Simulation summary

(SOCl2)2(Cl2) (P-1, No. 2) by PET-MAD, harmonic (on a structure that the potential relaxed and DFT didn't) -> lowest optical phonon at Γ (negative if imaginary) by a learned potential 27 cm⁻¹, highest phonon at Γ without the LO shift by a learned potential 1215 cm⁻¹, lowest phonon among the waves that double the cell (negative if imaginary) by a learned potential -2 cm⁻¹, top of the phonon spectrum by a learned potential 1217 cm⁻¹